- monoclinic HfO2 in P21/c, Nb on Hf's site next to S on O's site, charge +1, on the O site with 3 Hf at 2.04 to 2.14 Å, atom: Nb with 6 O at 1.93 to 2.25 Å and 1 S at 2.32 Å, part of the defect: r²SCAN ΔSCF (remark: such values missed their lab check, which had only other elements) Nb 3d core-level shift with respect to Nb_Hf in the +1 charge state -0.53 eV, initial-state component of the Nb 3d XPS chemical shift, referenced to niobium substituting for hafnium in the +1 charge state -0.33 eV, final-state component of the Nb 3d CLS (vs. Nb_Hf with q = +1) -0.20 eV